{"compound": "Cu5YBa2S6", "space_group": "C2/m", "method": "DFT-PBEsol", "mean electron mass [m_e]": 0.52}
{"compound": "Al2LuLaO6", "space_group": "Imm2", "method": "DFT-PBEsol", "mean electron mass [m_e]": 0.84}
{"compound": "AgNaCl2", "space_group": "R-3m", "method": "DFT-PBEsol", "mean electron mass [m_e]": 0.34}
{"compound": "Ge2SbAsS5", "space_group": "P3m1", "method": "rev-vdW-DF2", "mean electron mass [m_e]": 0.59}